{"formula": "trigonal BaMg₂P₂(0001)/cubic SiGe(110) interface", "xc": "r²SCAN+rVV10 with HSE06 band edges", "valence band step from SiGe to BaMg₂P₂ [eV]": -1.25, "conduction band step from SiGe to BaMg₂P₂ [eV]": -0.498}
{"formula": "monolayer phosphorene on Mg(10-10)", "xc": "r²SCAN+rVV10 with HSE06 band edges", "remark": "this method failed a lab check: a barrier's change between two contacts, against spectra", "E_c − E_F at the interface [eV]": 0.297, "E_F − E_v at the interface [eV]": 1.22}
{"formula": "Ag(111)–MgF₂(101) interface", "xc": "r²SCAN+rVV10", "remark": "this method failed a lab check: a work of adhesion's change between two substrates", "ideal work of separation (W_sep) [J/m^2]": 0.440, "adhesion energy W_ad (capped at twice the metal's surface energy) [J/m^2]": 0.438, "contact angle θ [deg]": 130}
{"formula": "Cr(110)–ZrO2-ended BaZrO₃(001) interface", "xc": "r²SCAN+rVV10", "remark": "this method failed a lab check: a work of adhesion's change between two substrates", "ideal work of separation (W_sep) [J/m^2]": 1.64, "adhesion energy W_ad (capped at twice the metal's surface energy) [J/m^2]": 1.64, "contact angle θ [deg]": 119}